Simulation summary

compound  symmetry  theory  result
Ta6WRu3  P21/m, no. 11  DFT-r2SCAN  nearest neighbours (Ta–Ru) 2.69 Å; nearest neighbours (Ta–Ta) 2.75 Å; nearest neighbours (Ta–W) 2.75 Å
C10H12CoN6O6  C2/c, no. 15  r2SCAN+rVV10  mean Bader basin volume (Co) 9.1 Å³; mean Bader basin volume (C) 7.7 Å³; mean Bader basin volume (O) 16.9 Å³; mean Bader basin volume (N) 14.9 Å³; mean Bader basin volume (H) 3.5 Å³
Ba4TiBi4  P-43n, no. 218  r2SCAN+rVV10  energy above hull 5 meV/atom; cohesive energy 3.68 eV/atom; density 6.31 g/cm³; formation energy with spin-orbit coupling -0.994 eV/atom
Ni4RhCu4  I4/mmm, no. 139  DFT-r2SCAN  colour CIELAB (L*) 84; colour CIELAB (a*) 2; colour CIELAB (b*) 5; colour CIELAB (C*) 5
Y6GeSe5  C2/m  DFT-r2SCAN  elastic constant (C11) 137 GPa; elastic constant (C12) 42.0 GPa; elastic constant (C13) 57.6 GPa; elastic constant (C22) 136 GPa; elastic constant (C23) 58.6 GPa; elastic constant (C33) 119 GPa
YRuIrGe2  I-4m2, no. 119  DFT-r2SCAN  mean Bader charge (Y) 1.80 e; mean Bader charge (Ru) -0.57 e; mean Bader charge (Ir) -1.13 e; mean Bader charge (Ge) -0.05 e
YCu2AlGe  I4mm, no. 107  DFT-r2SCAN  mean Bader basin volume (Y) 15.9 Å³; mean Bader basin volume (Cu) 17.7 Å³; mean Bader basin volume (Al) 10.6 Å³; mean Bader basin volume (Ge) 22.6 Å³
MgGa2Br8  C2/c, no. 15  r2SCAN+rVV10  energy above hull 0.0 meV/atom; cohesive energy 2.93 eV/atom; density 4.01 g/cm³
PdSnF6  P-31c, no. 163  r2SCAN shifted to the HSE06 gap  refractive index at long wavelengths 1.57; electronic permittivity 2.46; refractive index at 589 nm 1.59; birefringence at long wavelengths 0.027; birefringence at 589 nm 0.033; Abbe number 42
C7H9FO2  C2/c  r2SCAN+rVV10  distance to the next valence band 0.00 eV
TaPt8Zn2  C2/m, no. 12  DFT-r2SCAN  mean Bader charge (Ta) 1.88 e; mean Bader charge (Pt) -0.41 e; mean Bader charge (Zn) 0.70 e
NbNiIr2  P4/mmm, no. 123  DFT-r2SCAN  reflectance (450 nm) 65 %; reflectance (550 nm) 64 %; reflectance (633 nm) 63 %; reflectance (650 nm) 63 %
Lu2BiO2  I4/mmm  DFT-r2SCAN  reflectance (450 nm) 16 %; reflectance (550 nm) 44 %; reflectance (633 nm) 65 %; reflectance (650 nm) 66 %
ordered Rb0.5Li0.5PbBr3  R3, no. 146  r2SCAN+rVV10  nearest neighbours (Li–Br) 2.80 Å; nearest neighbours (Pb–Br) 2.95 Å; nearest neighbours (Rb–Br) 3.27 Å
Ca2RhIrN2  Pmmm, no. 47  DFT-r2SCAN  plasma frequency 5.58 eV; rms Fermi velocity 7.01 ×10⁵ m/s; resistivity times mean free path 11.8 ×10⁻¹⁶ Ω m²; lowest plasma frequency 2.93 eV; highest plasma frequency 6.76 eV; resistivity times mean free path along best axis 8.82 ×10⁻¹⁶ Ω m²
YPt4Au  F-43m  DFT-r2SCAN  plasma frequency 5.32 eV; rms Fermi velocity 6.67 ×10⁵ m/s; resistivity times mean free path 11.9 ×10⁻¹⁶ Ω m²
CaRh2B2N  I4/mmm, no. 139  DFT-r2SCAN  plasma frequency 4.82 eV; rms Fermi velocity 6.45 ×10⁵ m/s; resistivity times mean free path 15.3 ×10⁻¹⁶ Ω m²; lowest plasma frequency 2.95 eV; highest plasma frequency 5.52 eV; resistivity times mean free path along best axis 12.0 ×10⁻¹⁶ Ω m²
ZrSn2O6  P-31m, no. 162  r2SCAN shifted to the HSE06 gap  onset of direct absorption at 1 per μm 5.10 eV; calculated onset above band gap 0.09 eV; onset of direct absorption at 10 per μm 5.65 eV; direct absorption at 589 nm 0.00 per μm; efficiency of an ideal solar cell 0.5 μm thick by direct absorption 0.0 %
La2MgAlSe5  Cmc21, no. 36  DFT-HSE06  calculated band gap 0.0 eV
CsCrF3  I4/mcm, no. 140  r2SCAN+U  calculated band gap 2.6 eV
Cs4Mg2PbSn  Amm2, no. 38  r2SCAN + SOC  valence spin splitting 21 meV; conduction spin splitting 0.00 meV; conduction spin splitting coefficient α 0.11 eV Å
MnFe4IrSi2  P-4m2, no. 115  DFT-r2SCAN  calculated band gap with spin-orbit coupling 0.00 eV
FeNi6Pd  P4/mmm, no. 123  DFT-r2SCAN  electrons per atom (filled shells, Fe 3d) 6.6; band centre from the Fermi level (filled shells, Fe 3d) -3.56 eV; electrons per atom (filled shells, Ni 3d) 8.8; band centre from the Fermi level (filled shells, Ni 3d) -2.22 eV; electrons per atom (filled shells, Pd 4d) 9.4; band centre from the Fermi level (filled shells, Pd 4d) -3.58 eV
C14H14Mn2NO8P  P-1, no. 2  r2SCAN+rVV10  formation energy -0.4 eV per atom